Computed values

At the r2SCAN meta-GGA level, Sr2Ca4La [P3m1] shows a ΔE_f of 0.0 eV per atom. At the HSE06 hybrid DFT level, MgNi₄CoO₈ [P1̄] shows a calculated smallest direct gap of 2.43 eV. At the r2SCAN meta-GGA level, Sr₂PtAuP₂ [P6̄m2] shows a platinum 5d occupation number per atom of 9.2, an occupied Pt 5d band centre relative to E_F of -3.18 eV, a gold 5d occupation number per atom of 9.7, an occupied Au 5d band centre relative to E_F of -5.20 eV, a phosphorus 3p occupation number per atom of 4.3 and an occupied P 3p band centre relative to E_F of -3.14 eV. At the r2SCAN meta-GGA level, trirutile CuTa₂O₆ shows a crystal density of 8.46 g/cm3. According to r2SCAN meta-GGA, BaMnNiP2 [I-4m2] has a Mn magnetic moment of 3.21 Bohr magnetons, a Ni magnetic moment of -0.31 Bohr magnetons and a P magnetic moment of -0.10 Bohr magnetons. According to r2SCAN meta-GGA, Na₃HoSi₂O₇ [P6₃/m] has a crystal density of 3.83 g/cm3. According to r2SCAN meta-GGA, Ag₂Zr(PO₄)₂ [P3̄] has a stiffness matrix element C11 of 104 GPa, a stiffness matrix element C12 of 32.3 GPa, a stiffness matrix element C13 of 69.1 GPa, a stiffness matrix element C33 of 136 GPa, a stiffness matrix element C44 of 8.0 GPa and a stiffness matrix element C14 of 3.0 GPa. According to r2SCAN meta-GGA, NiCu₅Zn₆ [Cmmm] has a width of the energy range where the principal components of Re ε differ in sign of 0.00 eV and an average interband dielectric loss factor ε″ over the 800–2500 nm band of 12.